Calculated properties

MnCu3In4 (I4/mmm) | PBEsol+SOC | electronic density of states near the Fermi level (within about 0.4 eV): 0.327 states/eV per atom | maximum atom-resolved spin moment: 2.754 μ_B | magnitude of the largest atomic orbital magnetic moment: 0.023 μ_B
trigonal TiTaN (P3m1, trigonal), C-on-N substitution, 1 out of 9 | hybrid DFT (HSE06) | electronic density of states near the Fermi level (within about 0.4 eV): 0.185 states/eV per atom
rhombohedral Hf₂WAl₃ (R3̄m, rhombohedral) | rev-vdW-DF2 | electronic density of states near the Fermi level (within about 0.4 eV): 0.636 states/eV per atom
trigonal Hf₅ZrC₃N₃ (P3m1, trigonal), neutral antisite C on the N sublattice (site 2 of 3), calculated in a cell of 36 atoms | hybrid DFT (HSE06) | electronic density of states near the Fermi level (within about 0.4 eV): 0.176 states/eV per atom
triclinic Y₃Pb₂Si₂ (P1̄, triclinic) | DFT (PBEsol) | electronic density of states near the Fermi level (within about 0.4 eV): 0.484 states/eV per atom
triclinic Pd₈SnAs₂ (P1̄, triclinic), Cd-on-Pd substitution (13-fold site), 1 out of 24 | vdW-DF2 | electronic density of states near the Fermi level (within about 0.4 eV): 0.373 states/eV per atom
Sc4Ru3Si (P4/mmm), neutral Ru-on-Si antisite, 32-atom cell | DFT (r2SCAN) | electronic density of states near the Fermi level (within about 0.4 eV): 0.545 states/eV per atom
Co3GaC (Pm-3m), Ge substituting for Ga, 1 in 7 | DFT (r2SCAN) | electronic density of states near the Fermi level (within about 0.4 eV): 0.738 states/eV per atom
rhombohedral La₃Ir₈In (R3m, rhombohedral), Ga-on-In substitution, 1 out of 4 | hybrid DFT (HSE06) | electronic density of states near the Fermi level (within about 0.4 eV): 0.644 states/eV per atom
hexagonal Ta₂CN (P6̄m2, hexagonal) | hybrid DFT (HSE06) | electronic density of states near the Fermi level (within about 0.4 eV): 0.399 states/eV per atom
Ta3NbV2C6 (P3m1), W substituting for V (site 2 of 2), 1 in 8 | hybrid DFT (HSE06) (remark: doubtful: the cells may differ in a second way, such as a distortion that only some of them made, so their differences needn't come from the stated change) | electronic density of states near the Fermi level (within about 0.4 eV): 0.270 states/eV per atom
tetragonal LaNiRhSn₂ (P4/nmm, tetragonal), neutral vacant Rh site, calculated in a cell of 30 atoms | hybrid DFT (HSE06) | electronic density of states near the Fermi level (within about 0.4 eV): 0.417 states/eV per atom
orthorhombic Ti₂Pt₃Ni₃ (Pmmm, orthorhombic) | vdW-DF2 | electronic density of states near the Fermi level (within about 0.4 eV): 0.674 states/eV per atom
HfZrTi2As2 (I4mm), neutral Ti-on-Zr antisite, 30-atom cell | hybrid DFT (HSE06) | electronic density of states near the Fermi level (within about 0.4 eV): 0.423 states/eV per atom
CaLa2Si2 (P4/mbm) | DFT (r2SCAN) | electronic density of states near the Fermi level (within about 0.4 eV): 0.443 states/eV per atom
trigonal Pd₄Ag₅Sn₃ (P3m1, trigonal), In-on-Sn substitution (next to 6 Ag and 6 Sn), 1 out of 12 | hybrid DFT (HSE06) | electronic density of states near the Fermi level (within about 0.4 eV): 0.280 states/eV per atom
YTiNbIr2 (I-4m2) | BEEF-vdW | electronic density of states near the Fermi level (within about 0.4 eV): 0.698 states/eV per atom
rhombohedral LaY₄Se₅ (R3̄m, rhombohedral), neutral vacant Se site (site 2 of 3), calculated in a cell of 30 atoms | hybrid DFT (HSE06) | electronic density of states near the Fermi level (within about 0.4 eV): 0.455 states/eV per atom
CaTi2O4 (Cmcm), Mg substituting for Ti, 1 in 12 | DFT (PBEsol) | electronic density of states near the Fermi level (within about 0.4 eV): 0.387 states/eV per atom
FeAl3Si2 (I4cm) | DFT (LDA) | electronic density of states near the Fermi level (within about 0.4 eV): 0.233 states/eV per atom
monoclinic Mo₃Ge₄Si₂ (C2/m, monoclinic) | vdW-DF3-opt2 | electronic density of states near the Fermi level (within about 0.4 eV): 0.207 states/eV per atom
TaSn₂S₄Se₂, Te-on-S substitution (next to 3 Sn) in a sheet, 1 out of 12 | DFT (r2SCAN) | electronic density of states near the Fermi level (within about 0.4 eV): 0.243 states/eV per atom
rhombohedral Ta₂V₃Mo (R3̄m, rhombohedral) | hybrid DFT (HSE06) | electronic density of states near the Fermi level (within about 0.4 eV): 0.452 states/eV per atom
Bi3TeSe3 (P21/m) | DFT (PBEsol) | electronic density of states near the Fermi level (within about 0.4 eV): 0.320 states/eV per atom